Q: What does r²SCAN+rVV10 give for pyridine adsorbed on fluorinated wurtzite ZnO(0001), with 5.6 bridging F per nm² (molecular adsorption, coverage 0.92 nm⁻²) (remark: the slab has an unscreened polarization field; a bond of the surface opens)?
A: The shortest bond from adsorbate N to surface Zn is 2.06 Å.